DFT results

When ScNbV4In2 (P4/mmm) is calculated with DFT (r2SCAN), the E_f is -0.08 eV atom⁻¹.
When double perovskite La2NiRuO6 is calculated with DFT (r2SCAN), the bulk modulus is 168 GPa.